DFT results

interfacial N dangling bond backed by two Si and one Ga, with F added, in Si3N4 on the polar faces of Al0.25Ga0.75N, 1.4 Å into amorphous Si3N4 from interface 1 (metal-polar Al0.25Ga0.75N(0001)/Si3N4)
functional: TASK
remark: one site in one model; a lower structure may be missing; the passivant doesn't stay bonded at the defect; the defect moves or rebonds away from this site; the same calculation in HSE06 missed its lab check
thermodynamic charge transition level ε(-1/-2) referenced to the Al0.25Ga0.75N valence band maximum: 2.31 eV